* GdY₃Ag₄ in P4/mmm, tetragonal: DFT-r2SCAN maximum ρλ over the transport axes 17.3 ×10⁻¹⁶ Ω m²
* NiCuSi in P2₁/m, monoclinic: DFT-r2SCAN maximum ρλ over the transport axes 11.8 ×10⁻¹⁶ Ω m²
* V₈W₃Al in R3m, rhombohedral: DFT-r2SCAN maximum ρλ over the transport axes 15.8 ×10⁻¹⁶ Ω m²
* ZrTi₃Cu₂ in P4mm, tetragonal: DFT-r2SCAN maximum ρλ over the transport axes 35.0 ×10⁻¹⁶ Ω m²